Calculated properties

According to r2SCAN meta-GGA, Fe5IrPt2 (I4/mmm) has a states at Fermi level with spin-orbit coupling of 0.75 per eV per atom and a cohesive energy with spin-orbit coupling of 5.16 eV/atom.

According to r2SCAN meta-GGA, Y2Au4Zn3 (Cmce) has a volume of 19.0 Å³/atom.